Calculated properties

Compound	Symmetry	Case	Functional	Result
BaCaAl<sub>4</sub>Se<sub>4</sub>Te<sub>4</sub>	C222, #21	-0.75% uniaxial strain along [010]	HSEsol	computed smallest direct gap 3.255 eV
In<sub>2</sub>Al<sub>6</sub>Sb<sub>5</sub>As<sub>3</sub>	P3m1, #156	-1.5% biaxial strain in the (0001) plane	M06-SX	computed smallest direct gap 0.474 eV; median energy of the optical transitions 4.475 eV
AgBC4PN3	R3m	-	PBE0-1/3	computed smallest direct gap 6.594 eV
SrLiSeF	P4/nmm, #129	-	LC-ωPBE	computed smallest direct gap 8.920 eV